OFR2 run on ordered Si0.5Sn0.5 (space group R-3m), -1% [0001] uniaxial strain (remark: doubtful) finished: average electron speed at the Fermi level = 4.353 10⁵ m/s
AM05 run on ordered Hf0.5Zr0.5Cr2 (space group F-43m) finished: formation energy = -0.1 eV per atom